DFT results

Q³ α-cristobalite SiO2(101) surface (4.9 SiOH nm⁻²), band of the O-C stretch of CH3 bonded to O (the 2nd highest in wavenumber of 3 such; one mode per cell) at the reacting site before the step O-Hf(OMe)3* → O-HfH(OMe)2* + H2C=O (earlier: Hf(OMe)4 monomer binds at O-H and loses OMe as MeOH), 1.6 nm² per periodic cell by r²SCAN+rVV10 → ⟨d⟩ of the stretching bonds 1.415 angstrom, Cartesian interatomic force constant along the bond 21.3 eV/Å²